Formula & Space group & System & Method & Remark & E_f [eV] \\
\hline
copper(I) gallium oxide & #33 & neutral vacant O site (site 1 of 2), relative to the pure elements, supercell of 32 atoms & r2SCAN & doubtful: it includes the strain energy of another functional's geometry & 2.91 \\
Al3B5N8 & #8 & neutral B-on-Al antisite defect (site 2 of 3), relative to the pure elements, supercell of 32 atoms & r2SCAN & - & 0.13 \\
monoclinic lanthanum orthotantalate & #14 & neutral vacant O site (site 3 of 4), relative to the pure elements, supercell of 24 atoms & PBE & - & 6.31 \\
SnSi7 & P-43m & neutral Si vacancy (next to 4 Si), 32-atom cell, Si-rich & PBE & - & 2.62 \\
Ti4Si3Ge & P2/m & neutral Ti vacancy (site 2 of 2), 32-atom cell, from the pure elements & PET-OMat-S (machine-learned potential) & - & 1.76 \\
ordered W0.5Mo0.5S2 & #160 & neutral vacant W site, relative to the pure elements, supercell of 24 atoms & PBE+D3(BJ) & - & 6.43 \\
Sn2S2SeTe & #1 & neutral Se-on-Sn antisite defect (site 3 of 4), relative to the pure elements, supercell of 24 atoms & PET-MAD-S 1.6 (machine-learned potential) & doubtful: it includes the strain energy of another functional's geometry & 1.86 \\
Cd2SSe & R3m & neutral Se-on-S antisite, 28-atom cell, from the pure elements & PET-OMAD-S (machine-learned potential) & - & 0.11 \\
NaZnAs & #129 & neutral As-on-Na antisite defect, relative to the pure elements, supercell of 24 atoms & rSCAN & doubtful: it includes the strain energy of another functional's geometry & 2.59 \\
ordered Si0.5Ge0.375Sn0.125 & #8 & neutral Ge-on-Sn antisite defect, relative to the pure elements, supercell of 32 atoms & PET-OMat-S (machine-learned potential) & - & -0.37 \\
thallium arsenic selenide & #160 & neutral As-on-Tl antisite defect, relative to the pure elements, supercell of 28 atoms & LDA & doubtful: it includes the strain energy of another functional's geometry & 1.66 \\
Ag2ReTcO8 & I-4 & neutral O vacancy (next to 1 Tc), 24-atom cell, from the pure elements & PBE & - & 3.05 \\
Cd2Hg2Se3Te & #6 & neutral vacant Te site, relative to the pure elements, supercell of 32 atoms & r2SCAN & doubtful: it includes the strain energy of another functional's geometry & 1.06 \\
Cd2Zn3S5 & Cm & neutral Cd interstitial, 30-atom cell, from the pure elements & MACE-MPA-0+D3(BJ) (machine-learned potential) & - & 2.55 \\
ordered W0.75Mo0.25Se2 & #25 & neutral W-on-Se antisite defect (site 2 of 4), relative to the pure elements, supercell of 24 atoms & rev-vdW-DF2 & - & 5.69 \\
In4Ga3AlN8 & #8 & neutral Cu interstitial, relative to the pure elements, supercell of 32 atoms & SevenNet-0 (machine-learned potential) & - & 2.69 \\
InGa3SeS3 & P3m1 & neutral Cu interstitial, 32-atom cell, from the pure elements & PBE+D3(BJ) & doubtful & 1.74 \\
defect chalcopyrite cadmium aluminum selenide & #82 & neutral vacant Al site (site 1 of 2), relative to the pure elements, supercell of 35 atoms & PET-OMat-S (machine-learned potential) & - & 4.07 \\
Mg3SSeTe & #156 & neutral vacant Mg site (next to 1 Se and 3 Te), relative to the pure elements, supercell of 54 atoms & SCAN & doubtful: it includes the strain energy of another functional's geometry & 3.79 \\
yttrium hafnate & #12 & neutral vacant Hf site, relative to the pure elements, supercell of 33 atoms & MACE-MPA-0+D3(BJ) (machine-learned potential) & - & 16.04 \\
Be4CuCd & F-43m & neutral Cu vacancy, 24-atom cell, from the pure elements & WC & doubtful: it includes the strain energy of another functional's geometry & 1.57 \\
2H graphite (carbon) & - & neutral single vacancy (site 1 of 2), relative to the pure elements, supercell of 36 atoms & rev-vdW-DF2 & - & 7.81 \\
Sr2PbO4 & Pbam & neutral Sr vacancy, 28-atom cell, from the pure elements & PBEsol & - & 8.74 \\
Ga4Te2SeS & P3m1 & neutral Ga-on-Te antisite (site 1 of 2), 32-atom cell, from the pure elements & PBE+D3(BJ) & - & 2.08 \\
Cd2Al3CrS8 & #166 & neutral N interstitial, relative to the pure elements, supercell of 28 atoms & r2SCAN+rVV10 & doubtful: it includes the strain energy of another functional's geometry & 2.60 \\
Au3Mg2 & P-3m1 & neutral Mg vacancy, 30-atom cell, Mg-rich & PBE+D3(BJ) & doubtful: it includes the strain energy of another functional's geometry & 2.24 \\
La2O3 & P6/mmm & neutral O vacancy, under +2% of biaxial strain in the (0001) plane, 30-atom cell, La-rich & PET-OMat-S (machine-learned potential) & - & 0.52 \\
In2Ga2P3As & #160 & neutral P-on-As antisite defect, relative to the pure elements, supercell of 32 atoms & LDA & doubtful: it includes the strain energy of another functional's geometry & -0.13 \\
caesium tetrafluorobromate & #71 & neutral vacant Br site (site 1 of 2), relative to the pure elements, supercell of 24 atoms & SevenNet-l3i5 (machine-learned potential) & - & 4.89 \\
Ga4TeSeS2 & #156 & neutral vacant S site (site 1 of 2), relative to the pure elements, supercell of 32 atoms & PBE+D4 & - & 3.37 \\
Li6O2ClBr & P4/mmm & neutral Br-on-Cl antisite, 40-atom cell, from the pure elements & r2SCAN & - & 0.57 \\
HfCo4Al8 & #12 & neutral Co-on-Al antisite defect (next to 6 Al and 4 Co), relative to the pure elements, supercell of 26 atoms & WC & doubtful: it includes the strain energy of another functional's geometry & 0.42 \\